First-principles data

PtCuAl3 (P3m1), neutral Cu-on-Al antisite (next to 3 Cu and 3 Pt), 30-atom cell, from the pure elements by DFT-PBE => defect formation energy 0.48 eV
AuCu3-type YIn3, neutral Y vacancy (V(Y)), 32-atom cell, In-rich by DFT-r2SCAN (remark: doubtful) => defect formation energy 0.43 eV
TiSiC2 (R3m), neutral Si-on-Ti antisite, 28-atom cell, from the pure elements by DFT-PBE => defect formation energy 0.06 eV
ordered Ga0.4Al0.6Sb (R3m), neutral Sb vacancy (V(Sb)) (site 1 of 5), 30-atom cell, from the pure elements by SevenNet-0 (machine-learned potential) => defect formation energy 1.72 eV